Computed values

| Compound | System | Method | Remark | Initial-state gallium 1s core-electron binding energy minus its mean value in the film without defects [eV] | Initial-state chemical shift of the Ga 1s XPS binding energy from the same atom's defect-free value [eV] |
|---|---|---|---|---|---|
| amorphous gallium zinc oxide with an atomic Ga:Zn ratio of 2:1 | Ga atom (bonded to 4 O; 4.00 Å from the defect) at interstitial H (charge +1; as a hydroxyl; nearest metals Ga at 2.5 Å, Zn at 2.6 Å, Ga at 3.2 Å, Zn at 3.3 Å and Ga at 3.3 Å) | DFT (r2SCAN) | not checked against measurements; a learned potential made the glass; includes a lasting rearrangement of the glass; without the cell's charged background, about 0.2 eV higher per unit of positive charge; with the core hole its sign may differ | -0.26 | 0.04 |
| non-crystalline Ga2O3 | Ga atom (bonded to 4 O; 3.01 Å from the defect) at interstitial H (charge +1; as a hydroxyl; nearest metals Ga at 2.4 Å, Ga at 2.4 Å, Ga at 2.8 Å, Ga at 3.0 Å and Ga at 3.3 Å) | DFT (r2SCAN) | not checked against measurements; a learned potential made the glass; without the cell's charged background, about 0.2 eV higher per unit of positive charge; with the core hole its sign may differ | 0.25 | 0.04 |
| amorphous Ga-Zn oxide (Ga:Zn = 5:1) | Ga atom (bonded to 4 O; 3.33 Å from the defect) at an O vacancy holding two H (charge 0; as two H on metals; the missing O was bonded to 2 Ga and 1 Zn; nearest metals Ga at 1.7 Å, Ga at 1.9 Å, Zn at 2.0 Å, Ga at 3.0 Å and Ga at 3.2 Å) | DFT (r2SCAN) | not checked against measurements; a learned potential made the glass; with the core hole its sign may differ | 0.21 | 0.23 |
| amorphous indium gallium zinc oxide with an atomic ratio of In:Ga:Zn = 1:3:6 | Ga atom (bonded to 4 O; 3.45 Å from the defect) at an O vacancy holding one H (charge -1; as H on metal; the missing O was bonded to 2 Ga and 2 Zn; nearest metals Zn at 1.8 Å, Zn at 2.2 Å, Ga at 2.7 Å, Ga at 3.1 Å and Ga at 3.4 Å) | DFT (r2SCAN) | not checked against measurements; a learned potential made the glass; it may ionize in a larger cell; metals trap two of the electrons, and in HSE06 such forms are almost never as stable as charge +1; without the cell's charged background, about 0.2 eV higher per unit of positive charge; with the core hole its sign may differ | -0.46 | -0.08 |
| amorphous indium gallium oxide with an atomic In:Ga ratio of 1:5 | Ga atom (bonded to 4 O; 2.33 Å from the defect) at an O vacancy with two H 4.0 and 5.8 Å away (charge +2; as one H on metal and a hydroxyl; the missing O was bonded to 3 Ga; the metals nearest to the vacant site are Ga at 2.1 Å, Ga at 2.2 Å, Ga at 2.6 Å, Ga at 2.8 Å and Ga at 3.0 Å) | DFT (r2SCAN) | not checked against measurements; a learned potential made the glass; includes a lasting rearrangement of the glass; without the cell's charged background, about 0.2 eV higher per unit of positive charge; with the core hole its sign may differ | 0.27 | 0.19 |
| amorphous indium gallium zinc oxide with an atomic ratio of In:Ga:Zn = 1:2:1 | Ga atom (bonded to 4 O; to 5 O without the defect; 3.90 Å from the defect) at an O vacancy (charge 0; the missing O was bonded to 1 In and 3 Ga; nearest metals Ga at 1.4 Å, In at 2.0 Å, Ga at 2.3 Å, Ga at 2.6 Å and Ga at 3.5 Å) | DFT (r2SCAN) | not checked against measurements; a learned potential made the glass; with the core hole its sign may differ | 0.51 | 0.46 |
| amorphous indium gallium zinc oxide with an atomic ratio of In:Ga:Zn = 2:3:1 | Ga atom (bonded to 4 O; 3.13 Å from the defect) at interstitial H (charge -1; as a hydroxyl; nearest metals Ga at 2.5 Å, In at 2.7 Å, Ga at 2.9 Å, In at 2.9 Å and Ga at 3.1 Å) | DFT (r2SCAN) | not checked against measurements; a learned potential made the glass; metals trap two of the electrons, and in HSE06 such forms are almost never as stable as charge +1; without the cell's charged background, about 0.2 eV higher per unit of positive charge; with the core hole its sign may differ | -0.19 | 0.01 |
| amorphous indium gallium oxide with an atomic In:Ga ratio of 1:2 | Ga atom (bonded to 5 O; 2.56 Å from the defect) at an O vacancy holding two H (charge +2; as one H on metal and a hydroxyl; the missing O was bonded to 2 In and 1 Ga; nearest metals Ga at 1.9 Å, In at 2.7 Å, Ga at 3.0 Å, Ga at 3.2 Å and In at 3.4 Å) | DFT (r2SCAN) | not checked against measurements; a learned potential made the glass; without the cell's charged background, about 0.2 eV higher per unit of positive charge; with the core hole its sign may differ | 0.08 | 0.40 |
| amorphous indium gallium zinc oxide with an atomic ratio of In:Ga:Zn = 1:4:1 | Ga atom (bonded to 6 O; 3.77 Å from the defect) at interstitial H (charge +1; as a hydroxyl; nearest metals Ga at 2.5 Å, Ga at 2.6 Å, Ga at 2.6 Å, Ga at 3.1 Å and Ga at 3.2 Å) | DFT (r2SCAN) | not checked against measurements; a learned potential made the glass; without the cell's charged background, about 0.2 eV higher per unit of positive charge; with the core hole its sign may differ | 0.04 | 0.13 |
| amorphous Ga-Zn oxide (Ga:Zn = 1:1) | Ga atom (bonded to 4 O; 3.20 Å from the defect) at interstitial H (charge +1; as a hydroxyl; nearest metals Ga at 2.4 Å, Zn at 2.6 Å, Ga at 3.2 Å, Zn at 3.4 Å and Zn at 3.6 Å) | DFT (r2SCAN) | not checked against measurements; a learned potential made the glass; includes a lasting rearrangement of the glass; without the cell's charged background, about 0.2 eV higher per unit of positive charge; with the core hole its sign may differ | -0.25 | 0.01 |
| amorphous indium gallium zinc oxide with an atomic ratio of In:Ga:Zn = 3:1:2 | Ga atom (bonded to 4 O; to 5 O without the defect; 2.70 Å from the defect) at an O vacancy with one H 2.8 Å away (charge -1; as H on metal; the missing O was bonded to 1 In, 1 Ga and 2 Zn; the metals nearest to the vacant site are Ga at 1.5 Å, In at 1.8 Å, Zn at 2.7 Å, Zn at 2.9 Å and Zn at 3.0 Å) | DFT (r2SCAN) | not checked against measurements; a learned potential made the glass; it may ionize in a larger cell; metals trap two of the electrons, and in HSE06 such forms are almost never as stable as charge +1; without the cell's charged background, about 0.2 eV higher per unit of positive charge; with the core hole its sign may differ | 0.33 | -0.06 |
| amorphous indium gallium oxide with an atomic In:Ga ratio of 3:1 | Ga atom (bonded to 4 O; 3.45 Å from the defect) at an O vacancy (charge 0; the missing O was bonded to 3 In and 1 Ga; nearest metals Ga at 1.6 Å, In at 2.0 Å, In at 2.3 Å, In at 2.7 Å and Ga at 3.4 Å) | DFT (r2SCAN) | not checked against measurements; a learned potential made the glass; it may ionize in a larger cell; with the core hole its sign may differ | -0.04 | 0.09 |